## Ru₂Al₃ intermetallic (I4/mmm), diffusion of interstitial B, highest-D direction, (001) in-plane, exposed to B₂H₆ and H₂ each at 1 bar, Henrian behavior and no compound precipitation assumed
r²SCAN + harmonic transition-state theory results
remark: not checked against measurements; beyond the dilute limit, so only a formal value
log10 permeability in atoms/(m·s) at 800 °C: 14.5

## F-modified monolayer MoS₂ (2.9 F/nm²), recoil ejection of S2MoF3 from the surface, single trajectory, recoil energy 4.113 eV, whole S₂MoF₃ group kicked along the outward surface normal, 2 S–Mo bonds to the surface, group's S atom 3.93 Å below the topmost atom, 1.40 nm² cell, 0 K
r²SCAN molecular dynamics results
local moment μ(S₂MoF₃) (within atomic spheres, t = 27.66 fs): 0.00 Bohr magnetons
local moment μ(S₂MoF₃) (within atomic spheres, t = 60.35 fs): 0.00 Bohr magnetons
local moment μ(S₂MoF₃) (within atomic spheres, t = 99.58 fs): 0.01 Bohr magnetons
local moment μ(S₂MoF₃) (within atomic spheres, t = 158.42 fs): 0.23 Bohr magnetons

## (001)-oriented polar orthorhombic ZrO₂ (space group Pca2_1) between short-circuited (110)-oriented molybdenum electrodes, 8 cation planes thick, bcc Mo strained to fit the film, abrupt single-domain model, polarization counted from cubic fluorite, with 1/2 O removed and 1/2 N added for each outermost cation at its top interface
PBEsol on r²SCAN+rVV10 geometries results
remark: not checked against measurements; such voltages were far off in lab checks, mostly with the wrong sign
V_built-in (top-electrode minus bottom-electrode electron barrier, zero electric displacement): -0.38 V

## w-BeO:Zn with Zn at 50% of cation sites, zero stress, one Be₂₄Zn₂₄O₄₈ SQS supercell, coherent switching path through the planar layered-hexagonal structure
PBEsol results
spontaneous polarization Ps (half the switched charge along c): 101.0 μC/cm2

## porous methylated silica glass (SiCOH) containing two CH3 groups per three Si (modeled by Si₂₇C₁₈O₄₅H₅₄), reaction Si-O + H2S → Si-SH + H-O of one molecule with one Si-O bond, scission of a representative 1.62 Å bond, with 3 O and 1 C around the attacked silicon and 2 Si subtending 141° at the leaving oxygen
r²SCAN+rVV10 results
remark: the glass is a bond-switching model; rough, as the saddle's unstable mode wasn't resolved
transition-state ΔZPE with respect to the free molecule and the bare glass: 0.08 eV

## reaction Nb(CH₃)₃Cl₂* → Nb(CH₃)₂Cl₂* + CH₃* on Si-terminated NbSi₂(101̄2) whose surface already holds 6.5 CH₃ per nm², 1.53 nm² surface supercell
harmonic transition-state theory on rev-vdW-DF2 results
remark: this method missed its lab check on clean surfaces' barriers; the barrier may be far too high, as the path may not begin at the reactant's lowest pose; the saddle has no imaginary mode on a rigid slab; the surface itself rearranges; the layer rearranges into a higher form than its reference, and a lower one may exist; may include a further rebuilding of the surface; may be too fast, as any rise to the separated fragments isn't counted
log10 of the reactive sticking probability at 300 °C, assuming no blocking by the layer: -18.6

## K single atom on defective free-standing 1H-MoSe₂ monolayer with a four-atom vacancy (1 Mo + 3 neighbouring Se) cut from the upper side, adsorbed state reached from the upper face, periodic substrate layer of 77 atoms
HSE06+rVV10 on r²SCAN+rVV10 geometries results
E_HOMO vs. vacuum level on the side with the atom: -4.93 eV
lowest unoccupied level relative to vacuum on the atom side: -3.91 eV

## bare Nb(110), ordered monolayer of the thiol C6H6S (R-SH → RS* + ½ H2, R = phenyl), 5.21 molecules per nm², 2 per cell
r²SCAN+rVV10 on rev-vdW-DF2 geometries results
remark: not checked against measurements
average reaction energy per adsorbate (uncoated surface and gas as reference, negative = favourable): -3.10 eV
substrate work function before coating: 4.68 eV

## (100) HfF₄ surface, reaction Hf* + 4 F* + 2 N2H4(g) → Hf vacancy + HfF4(N2H4)2(g) at a top Hf atom (originally bonded to 6 F), surface unit cell of 1.52 nm²
RPBE//r²SCAN+rVV10 results
remark: not checked against measurements
net reaction energy per atom removed: -0.52 eV

## Si₃N₄ on (001)-oriented Si, N atom (bonded to 3 Si at 1.72 to 1.78 Å; 4.2 Å from the defect's centre; 0.3 Å into the amorphous Si3N4 from the interface) at a Si vacancy (charge -1; spin moment 1 μB; 3.8 Å into the Si from the interface) in a stack
HSE06 results
remark: one small model of the interface; atoms move off their sites
ground-state IAO charge of N: -1.10 e

## SiH2Cl2 adsorbed on Si-terminated PtSi(011) (axes b < a < c) precovered with 5.1 F per nm², 1.58 nm² cell
optB88-vdW//rev-vdW-DF2 results
remark: the same calculation in rev-vdW-DF2 missed its lab check on clean surfaces
chemisorption or physisorption energy (negative if bound): -0.47 eV
change in adsorbate binding energy from the clean surface (positive = weakened, negative = strengthened): -0.01 eV

## one Ti adatom on a diamond(111) surface whose top C atoms each carry one H
transition-state theory on r²SCAN+rVV10 results
remark: this method missed its lab check on barriers; a barrier under about 0.01 eV isn't resolved; the prefactor is assumed, and may be tenfold off; only a scale, as the barrier is under 3 kT
jump rate per path along the easiest diffusion direction at 25 °C: 5.5e+12 s⁻¹
jump rate per path along the easiest diffusion direction at 100 °C: 7.1e+12 s⁻¹
jump rate per path along the easiest diffusion direction at 250 °C: 1e+13 s⁻¹
jump rate per path along the easiest diffusion direction at 400 °C: 1.3e+13 s⁻¹

## Ge(111), with one H on each top Ge atom, ordered monolayer of the alkene C10H20 (Ge-H* + R-CH=CH2 → Ge-CH2CH2R*, R = octyl), 4.81 molecules per nm², 2 per cell
optB88-vdW on rev-vdW-DF2 geometries results
remark: not checked against measurements
average reaction energy per adsorbate (uncoated surface and gas as reference, negative = favourable): -2.26 eV

## corundum (aluminium oxide), Pd_{Al}, charge -1, spin 1, about C3 symmetry, nucleus: Al with 6 O at 1.84 to 2.01 Å, 2.8 Å from the atom with the most spin, mean of 3 alike
HSE06 results
remark: the isotropic part lacks core polarization
isotropic hyperfine parameter a for ²⁷Al: -2.81 MHz
²⁷Al anisotropic hyperfine constant b (A∥ = a + 2b): 0.67 MHz

## gas-phase abstraction Rh(C2H4)2(acac) + F → Rh(CH3C(O)CHC(CH2)O)(C2H4)2 + HF, acac: acetylacetonate
transition-state theory with Eckart tunneling on r²SCAN-D4//ωB97X-D3(BJ) results
remark: not checked against measurements; in ωB97M-V at 300 °C it's limited by collisions, so only an upper bound; overstated, as the saddle lies below the reactants
log10 of the bimolecular rate constant in cm³/(molecule·s) at 100 °C (high-pressure limit): -9.3
log10 of the bimolecular rate constant in cm³/(molecule·s) at 200 °C (high-pressure limit): -9.2
log10 of the bimolecular rate constant in cm³/(molecule·s) at 300 °C (high-pressure limit): -9.2
log10 of the bimolecular rate constant in cm³/(molecule·s) at 400 °C (high-pressure limit): -9.2

## the reaction AlH(acac)* → Al(acac)* + H* on Al/Cu-terminated η2-CuAl(001) (axes b < c < a), acac: acetylacetonate
r²SCAN+rVV10//rev-vdW-DF2 results
remark: the same calculation in rev-vdW-DF2 missed its lab check
activation barrier relative to the adsorbed reactant: 1.17 eV

## amorphous InGaO_x (In/Ga = 2/1), O atom (bonded to 2 In and 2 Ga at 1.87 to 2.47 Å), pristine, quenched model 3
HSE06 on r²SCAN geometries results
remark: such values missed their lab check; a learned potential made the glass; the sign means little, as η is near 1
¹⁷O quadrupolar coupling constant C_Q: 3.56 MHz

## non-crystalline Al₂O₃ layer over a non-crystalline InGaZnO₄ underlayer, Zn atom (bonded to 3 O at 1.84 to 1.99 Å; 4.0 Å from the defect's centre; 0.4 Å into the amorphous InGaZnO4 from the interface) at N on O's site with added H (charge +5; spin moment 1 μB; 3.7 Å into the amorphous InGaZnO4 from the interface) in a stack
PBEsol ΔSCF on HSE06 geometries results
remark: atoms' shifts narrowly missed their lab check; one small model of the interface; includes a wider rearrangement of the stack; an unsure alignment; atoms move off their sites
Zn 2p initial-state shift referenced to the same atom without the defect: 2.03 eV
final-state term of ΔEB(Zn 2p) relative to the same atom in the defect-free model: -0.22 eV

## aluminium nitride (AlN), Hf_{Al}, charge 0, spin 1/2, about Cs symmetry, nucleus: N with 3 Al at 1.87 to 1.90 Å and 1 Hf at 2.10 Å, 2.1 Å from the atom with the most spin
PBEsol on HSE06 geometries results
quadrupolar coupling constant CQ for nitrogen-14: -0.59 MHz
∫(ρ↑ − ρ↓) dV over the atom's Voronoi cell: 0.045 electrons

## Cu₂Al₃ intermetallic (P3̄m1), O at a vacancy of Cu near Cu on Al's site, in place of one Al atom on the 2d site
RPBE + defect scattering theory results
remark: not checked against measurements
isotropic average of the dilute-limit defect resistivity per at.%: 25.5 μΩ cm per at.%

## aqueous cleavage of the Si-O bond of Si(OH)2-O in the ring Si(OH)2O(SiH2O)4 (a cluster model of SiO2) by OH⁻ with N(CH3)4⁺, microsolvated by 3 additional H2O, c(preassociated etchant) = 1 mol/L, associative path
ωB97M-V/C-PCM//B3LYP-D4 results
remark: this method missed its lab check
free energy of the pre-reaction complex with respect to the isolated reactants at 25 °C: -35.9 kJ mol⁻¹
activation free energy ΔG‡ from the isolated reactants to TS1 at 25 °C (H transfer with formation of the Si-O bond): 15.9 kJ mol⁻¹
G(adduct intermediate) − G(separated reactants) at 25 °C: -19.7 kJ mol⁻¹
free energy of the second transition state (Si–O bond breaking) relative to the isolated reactants at 25 °C: 4.1 kJ mol⁻¹
ΔG of the product complex vs. separated reactants (25 °C): -39.2 kJ mol⁻¹

## the aqueous conversion of [VO(C2H4NO2)(H2O)3]⁺ (distorted octahedral, doublet, ligand bound by 1 amine N and 1 carboxyl O) to [VO(C2H5NO2)(OH)(H2O)3]⁺ (octahedral, doublet, ligand bound by 1 carboxyl O, protonated at amine N), balanced by liquid water; ligand, in any protonation state: glycinate
r²SCAN-D4/SMD//B3LYP-D4 with no outer waters results
remark: not checked against measurements
standard free energy change ΔG° at 25 °C: 11.9 kJ mol⁻¹

## amorphous InGaZnO_x (In/Ga/Zn molar ratio 2/3/1), O atom (bonded to 1 In and 2 Ga; 3.51 Å from the defect) at an O vacancy (charge 0; the missing O was bonded to 1 In and 2 Ga; nearest metals Ga at 1.7 Å, Ga at 1.8 Å, In at 2.6 Å, In at 3.2 Å and Zn at 3.5 Å)
r2SCAN results
remark: not checked against measurements; a learned potential made the glass; with the core hole its sign may differ
initial-state chemical shift of the O 1s binding energy from its mean in the defect-free film: -0.55 eV
O 1s binding energy shift in the initial-state approximation, relative to the same atom without the defect: -0.03 eV

## β-Si3N4(0001) with 6.0 NH2 and 6.0 NH per nm², band of the skeletal bend at C bonded to three C and Ru (2 modes per cell) at the reacting site after the step Ru(dmbd)(CO)3 → Ru(dmbd)(CO)2* + CO (dmbd = 2,3-dimethylbutadiene), 1.5 nm² cell
r²SCAN+rVV10 results
remark: such values missed their lab check in r2SCAN+rVV10; the product may have lower forms
ν̃_harm of the band's lowest-wavenumber component: 423 1/cm
position of the band's highest-lying mode in the harmonic approximation: 453 1/cm

## elemental silicon (Si), Au_{Si}–Ga_{Si} complex, charge 0, spin 1, about C3v symmetry, nucleus: Au with 3 Si at 2.42 Å and 1 Ga at 2.66 Å, part of the defect and with the most spin
PBEsol on HSE06 geometries results
remark: transition-metal guests' couplings missed their lab check; the ground state is unsure; the orbital term is left out, and may be large
¹⁹⁷Au isotropic hyperfine coupling constant: -17.7 MHz
gold-197 anisotropic hf parameter b (A∥ = a + 2b): -8.12 MHz

## the aqueous cleavage of the Si-Ge bond of SiH3-GeH3 (a cluster model of SiGe) by water (helped by H3PO4), 3 further explicit waters, etchant at 1 mol/L, direct path with no adduct
ωB97M-V/SMD//B3LYP-D4 results
remark: this method missed its lab check; ωB97M-V's barriers for Ge and SiGe are far above those from measured etch rates
in vacuo electronic energy contribution to the free energy of activation at 25 °C: 61.3 kJ mol⁻¹
continuum solvation contribution to ΔG‡ at 25 °C: 6.8 kJ mol⁻¹
ΔZPE term of the free-energy barrier ΔG‡ at 25 °C: 1.3 kJ mol⁻¹
thermal enthalpy correction to ΔG‡ (excluding ZPE) at 25 °C: -1.0 kJ mol⁻¹
entropy correction (-TΔS) to the Gibbs activation energy at 25 °C: 51.7 kJ mol⁻¹

## cobalt metal (Co) (P6₃/mmc), diffusion of interstitial C, FM, at the highest saddle point for 3D diffusion, C coordinated by 4 Co
RPBE results
lower C vibrational frequency ħω normal to the jump path in a rigid host lattice: 66 meV
higher C vibrational frequency ħω normal to the jump path in a rigid host lattice: 98 meV

## interstitial H near the interface of amorphous SiO2 on β-Ga2O3(-201), 1.6 Å into the amorphous SiO2 from interface 2, bonded to 1 O at charge +1, bonded to 1 Ga at charge -1
HSE06 results
remark: one site in one model; its depth differs with its charge
net spin moment of the cell at charge +1: 0.00 Bohr magnetons
minimum bond length at the H atom (H–O bond), charge state +1: 0.962 Å
net atomic charge on the H atom from IAO population analysis, charge state +1: 0.42 e

## H-covered InP(001), 2×2 reconstructed, neutral O atom on P's site, one H per dimer, 1.39 nm² cell
r²SCAN+rVV10 results
remark: this method missed its lab check
ΔE_seg, 9th → 3rd atomic layer (< 0 if favourable): -0.60 eV
segregation energy from the ninth to the fifth atomic layer (negative if favourable): -0.07 eV
segregation energy from the ninth to the seventh atomic layer (negative if favourable): -0.11 eV

## polar tetragonal (P4mm) PbTiO₃(001) slab between the (001) faces of two short-circuited chromium electrodes, 16 cation planes thick, ending in TiO2 below and PbO above, bcc Cr strained to fit the film, abrupt single-domain model, polarized away from the top interface
r²SCAN+rVV10 results
remark: not checked against measurements; sensitive to the k-mesh; carriers spilled into the film in r2SCAN+rVV10, so barriers and fields reflect a pinned band edge, not the interface
Ez in the film (+z along the out-of-plane polarization): -0.2 MV/cm

## gaseous Fe(C6H6)(C4H6), name: (benzene)(butadiene)iron
binary-encounter-Bethe (BEB) theory on Hartree-Fock orbitals with an ωB97M-V threshold results
remark: not checked against measurements; its ionization threshold is unsure
maximum total ionisation cross section by electron impact: 27.4 Å²
energy of the electron-impact ionisation cross-section maximum: 78 eV

## defect complex V_O + 2 H near the heterointerface of an amorphous HfO₂ film on amorphous Al₂O₃, d_int = 0.1 Å (in a-Al₂O₃, from interface #1)
r2SCAN results
remark: one site in one model; the defect moves or rebonds away from this site; a lower structure may be missing; the passivant doesn't stay bonded at the defect; its depth differs with its charge; not checked against measurements
binding energy of 2 H atoms relative to separate interstitials 5.8 Å into amorphous HfO₂ (positive if bound), Fermi level at the amorphous HfO₂ valence-band edge: -1.53 eV
binding energy (positive if bound) relative to 2 separate atoms of interstitial H 5.8 Å into the amorphous HfO₂, Fermi level at mid-gap of amorphous HfO₂: -1.53 eV